Within PBE+D3(BJ), neutral sulfur on the indium site (SIn) in InGa3Se2S2 in P3m1 (simulation box of 32 atoms) is found to have a mean outward relaxation of the nearest neighbours around the defect of 0.145 angstrom and a maximum host-atom displacement of 0.986 angstrom.
Neutral gallium on the zinc site (GaZn) in Zn2GaAl3O8 in R-3m (simulation box of 28 atoms) was studied in PBEsol, where its mean outward relaxation of the nearest neighbours around the defect equals -0.011 angstrom and its maximum host-atom displacement equals 0.029 angstrom.
Within LDA, neutral germanium on the molybdenum site (GeMo) in MoGeSi in I4mm (simulation box of 27 atoms) is found to have a mean outward relaxation of the nearest neighbours around the defect of 0.063 angstrom and a maximum host-atom displacement of 0.075 angstrom.
Neutral hafnium on the zirconium site (HfZr) in HfZrN2 in P4/nmm (simulation box of 32 atoms) was studied in PBEsol, where its mean outward relaxation of the nearest neighbours around the defect equals -0.032 angstrom and its maximum host-atom displacement equals 0.037 angstrom.
Within rev-vdW-DF2, a neutral titanium monovacancy (VTi) in TiMoSe2Te2 in P3m1 (simulation box of 24 atoms) is found to have a mean outward relaxation of the nearest neighbours around the defect of 0.049 angstrom and a maximum host-atom displacement of 0.142 angstrom.
Within PBEsol, a neutral ruthenium monovacancy (VRu) in RuRhAl2 in P4/mmm (simulation box of 32 atoms) is found to have a mean outward relaxation of the nearest neighbours around the defect of -0.001 angstrom and a maximum host-atom displacement of 0.030 angstrom.
A neutral hafnium monovacancy (VHf) in HfTaC2 in R-3m (simulation box of 28 atoms) was studied in PBE, where its mean outward relaxation of the nearest neighbours around the defect equals 0.061 angstrom and its maximum host-atom displacement equals 0.090 angstrom.
Within r2SCAN, neutral germanium on the silicon site (GeSi) (site 1 of 2) in Si2GeN4 in P2_1/m (simulation box of 28 atoms) is found to have a mean outward relaxation of the nearest neighbours around the defect of 0.075 angstrom and a maximum host-atom displacement of 0.084 angstrom.
Within PBE+D3(BJ), neutral indium on the gallium site (InGa) (site 1 of 3) in InGa3Se4 in P3m1 (simulation box of 32 atoms) is found to have a mean outward relaxation of the nearest neighbours around the defect of 0.123 angstrom and a maximum host-atom displacement of 0.201 angstrom.
Neutral sodium on the cerium site (NaCe) in NaBaCeAsO6 in F-43m (simulation box of 40 atoms) was studied in PBEsol, where its mean outward relaxation of the nearest neighbours around the defect equals 0.059 angstrom and its maximum host-atom displacement equals 0.303 angstrom.
Within PBE, a neutral arsenic monovacancy (VAs) (site 2 of 4) in Ga2Al3As4Sb in Cm (simulation box of 30 atoms) is found to have a mean outward relaxation of the nearest neighbours around the defect of -0.313 angstrom and a maximum host-atom displacement of 0.567 angstrom.
A neutral fluorine monovacancy (VF) (site 1 of 3) in RbKMg2F6 in P4/mmm (simulation box of 30 atoms) was studied in PBEsol, where its mean outward relaxation of the nearest neighbours around the defect equals 0.005 angstrom and its maximum host-atom displacement equals 0.043 angstrom.